Within r2SCAN+rVV10 shifted to the HSE06 gap, Fr4PoSe in P4/mmm is found to have a calculated onset above band gap of 0.59 eV, an onset of direct absorption at 10 per μm of 3.07 eV, a direct absorption at 589 nm of 0.18 per μm and an efficiency of an ideal solar cell 0.5 μm thick by direct absorption of 12.5 %. Within r²SCAN, IrCo2Hf3 in Cmmm is found to have an energy of formation of -0.64 eV per atom. IrYB4 in Pbam was studied in r²SCAN, where its mean Bader charge (Y) equals 1.82 e, its mean Bader charge (Ir) equals -0.39 e and its mean Bader charge (B) equals -0.36 e. Within r²SCAN, ScCuZn in P-6m2 is found to have a field gradient Vzz (Sc) of -1.12 ×10²¹ V/m², a field gradient's asymmetry (Sc) of 0.00, a quadrupole coupling size (Sc) of 5.96 MHz, a highest NQR line (Sc) of 1.28 MHz, a field gradient Vzz (Cu) of 6.67 ×10²¹ V/m² and a field gradient's asymmetry (Cu) of 0.00. TaZr2HfN4 in P2/m was studied in r²SCAN (remark: metallic, and in good metals electrons carry most of the heat), where its bulk over shear modulus equals 1.80, its longitudinal sound speed equals 6.82 km/s, its transverse sound speed equals 3.86 km/s, its mean sound speed equals 4.29 km/s, its Debye temperature equals 565 K and its minimum lattice thermal conductivity equals 1.6 W/(m K). TaKS4 in C2/c was studied in r2SCAN+rVV10, where its field gradient Vzz (K) equals -0.85 ×10²¹ V/m², its field gradient's asymmetry (K) equals 0.49, its quadrupole coupling size (K) equals 1.25 MHz, its highest NQR line (K) equals 0.647 MHz, its field gradient Vzz (Ta) equals -20.5 ×10²¹ V/m² and its field gradient's asymmetry (Ta) equals 0.88. Within r²SCAN, the 189Os Mössbauer spectrum of OsSeS in P21/c is found to have an isomer shift against a source of ¹⁸⁹Ir (Os) of 0.81 mm/s. Zn3La3Ge2 in Cmcm was studied in r²SCAN, where its mean interband ε2 from 800 to 2500 nm equals 25.